Simulation summary

PbZnTe2, sheet, -0.5% biaxial strain in its plane | PBE0@PBE (remark: doubtful) | electron affinity: 3.70 eV
GeAsSe, 2D form | r2SCAN+rVV10 | electron affinity: 3.72 eV